Computed values

GGA-PBE gives an Ag_{Zn} center in CdZnTe2 [R3m] (1 in 7) (remark: doubtful) a substitution energy E_sub of 1.09 eV.
r2SCAN+SOC gives an Al_{Sn} center (next to 6 Ag and 3 Sc) in ScAgSn [P31m] (1 in 9) (remark: doubtful: it includes the strain energy of another functional's geometry) a substitution energy E_sub of 0.06 eV.
DFT-LDA predicts that Sn substituting for Al in NiAl2 [P-3m1] (1 in 18) has a substitution energy E_sub of 1.14 eV.
GGA-PBE predicts that a Ga_{Al} center in TiTaAlC [P-3m1] (1 in 8) has a substitution energy E_sub of -0.06 eV.
r²SCAN predicts that Nb substituting for Ti (3-fold site) in Ti3W3Al2C4 [P-3m1] (1 in 12) (remark: doubtful: it includes the strain energy of another functional's geometry) has a substitution energy E_sub of 0.98 eV.
PET-OMAD-S+D3(BJ) (machine-learned potential) gives an As_{S} center in HfZrS2Se2 [P-3m1] (1 in 8) a substitution energy E_sub of 2.64 eV.
r²SCAN gives an As_{Ge} center (next to 2 Ge and 2 Si) in SiGe [Pmma] (1 in 16) (remark: doubtful: it includes the strain energy of another functional's geometry) a substitution energy E_sub of 0.57 eV.
GGA-PBEsol predicts that an Al_{Ge} center in lithium orthogermanate (Li4GeO4) [Cmcm] (1 in 4) has a substitution energy E_sub of -0.27 eV.
DFT-LDA predicts that a Si_{P} center (next to 4 Al) in GaAl4P5 [I-4] (1 in 15) has a substitution energy E_sub of 2.71 eV.
GGA-PBE predicts that a Zn_{Al} center (site 2 of 3) in Ga3Al3As5Sb [P3m1] (1 in 12) (remark: doubtful) has a substitution energy E_sub of 0.81 eV.
rev-vdW-DF2 predicts that an As_{Te} center (site 2 of 2) in W2SSeTe2 [P3m1] (1 in 8) has a substitution energy E_sub of 0.38 eV.
AM05 predicts that a P_{Si} center (site 6 of 7) in Ge3Si7 [Cm] (1 in 21) (remark: doubtful: it includes the strain energy of another functional's geometry) has a substitution energy E_sub of 0.30 eV.
GGA-PBE gives a Sn_{Al} center in Li2VAlO4 [P2/m] (1 in 4) a substitution energy E_sub of 5.21 eV.
r2SCAN+rVV10 gives a W_{Mo} center in molybdenite (molybdenum disulfide) [P63/mmc] (under +0.75% of biaxial strain in the (0001) plane, 1 in 8) a substitution energy E_sub of 0.21 eV.
PW91 predicts that a Ge_{Al} center in ScAlN2 [R-3m] (1 in 7) (remark: doubtful: it includes the strain energy of another functional's geometry) has a substitution energy E_sub of 3.87 eV.
SevenNet-0 (machine-learned potential) gives an I_{Te} center (site 6 of 6) in MgZn5Te6 [P1] (1 in 12) a substitution energy E_sub of -0.22 eV.
GGA-PBE predicts that Bi substituting for Ge in GeSiO4 [P21/c] (1 in 8) has a substitution energy E_sub of 4.78 eV.
MACE-MPA-0 (machine-learned potential) gives a Bi_{Ge} center in rhombohedral cesium germanium bromide [R3m] (1 in 7) a substitution energy E_sub of 0.14 eV.
GGA-PBE gives As substituting for Sn (3-fold site) in Ge2Si3C3Sn2 [P3m1] (1 in 6) a substitution energy E_sub of 1.38 eV.
PET-MAD-S 1.6 (machine-learned potential) gives Ge substituting for As (site 4 of 5) in In6As5Sb [Pm] (1 in 10) a substitution energy E_sub of 1.27 eV.
r²SCAN predicts that an Al_{Hg} center in Cs2HgS2 [P21/c] (1 in 6) (remark: doubtful: it includes the strain energy of another functional's geometry) has a substitution energy E_sub of 0.55 eV.
DFT-LDA gives a Pb_{Sn} center in Au2AgSn [P-6m2] (1 in 8) a substitution energy E_sub of 0.33 eV.
PET-OMat-S (machine-learned potential) gives an Y_{Na} center in NaTh3 [Pm-3m] (1 in 8) a substitution energy E_sub of -1.49 eV.
PET-OMat-S+D3(BJ) (machine-learned potential) predicts that a Mg_{Bi} center (next to 1 Se and 5 Te) in BiSbSeTe2 [P1] (1 in 6) has a substitution energy E_sub of -1.13 eV.